Simulation summary

Within PBEsol+DMFT, a freestanding sheet of VSnS$_{2}$Se$_{2}$ in P2/m (thickness 1 layer) is found to have a calculated band-gap energy of 0.00 eV.